r²SCAN run on LiZr3C2ON in P4/mmm finished: shear modulus = 145 GPa, Young's modulus = 353 GPa
r²SCAN run on Mg2B2N in R-3m finished: shear modulus = 84 GPa, Young's modulus = 205 GPa
r2SCAN+rVV10 run on Y2BiTe4 in Imma finished: shear modulus = 19 GPa, Young's modulus = 50 GPa
r²SCAN run on Ca3YTe4 in P4/mmm finished: shear modulus = 29 GPa, Young's modulus = 71 GPa
r2SCAN+U run on CuSiBO4 in I-4 finished: shear modulus = 67 GPa, Young's modulus = 174 GPa
r²SCAN run on ZrNF (zirconium nitride fluoride) in P21/c finished: shear modulus = 66 GPa, Young's modulus = 173 GPa
r²SCAN run on Mg5Al6O14 in Pmma finished: shear modulus = 121 GPa, Young's modulus = 298 GPa
GGA-PBEsol run on layered perovskite lanthanum dititanate in P21 finished: shear modulus = 70 GPa, Young's modulus = 181 GPa